Simulation summary

Q: What does r2SCAN+rVV10 give for W(NtBu)2(NMe2)2 adsorbed on Si0.5Ge0.5(100)-(2×1), with one H on each dimer atom (coverage 0.41 per nm², intact) (remark: one random arrangement of the alloy)?
A: The shortest nonbonded H···Si distance between adsorbate H and surface Si is 3.06 Å.